[r²SCAN] TaNb₂O₃ (tantalum niobium oxide) (P4/mmm, #123): net spin moment = 0.00 μB/atom
[r²SCAN] Co₃B (cobalt boride) (Pnma, #62): net spin moment = 1.06 μB/atom; vs experiment: saturation moment per atom 0.84 μB (printed per 3d atom)
[r²SCAN] Ti₂GaGe₃ (titanium gallium germanide) (C2, #5): net spin moment = 0.00 μB/atom
[r²SCAN] Sr₃In₄Ga₂As₆ (strontium indium gallium arsenide) (P2/m, #10): net spin moment = 0.00 μB/atom